DFT results

We ran optB88-vdW//r²SCAN+rVV10 on the reaction N-H* + MoCl5 → N-MoCl4* + HCl at a full inhibitor layer of 2,2,6,6-tetramethyl-3,5-heptanedione (enol) (bound by Hthd + NH2* → C11H19O2* + NH3; 1.7 per nm²) on a-Si3N4 with an areal density of 4.3 per nm² for NH2 and 4.3 per nm² for NH (1.16 nm² surface unit cell) (remark: not checked against measurements; a higher saddle may lie on the way; from a constrained structure, not a true saddle; its edge-sharing tetrahedra may be unusually reactive; one patch of a glass that a learned potential made; the slab has a lower form) and found that its transition-state energy (relative to the separated reactants) is 0.96 eV and its shift of the transition-state energy by the inhibitor (inhibited less uninhibited surface, each at its best site) is 1.98 eV.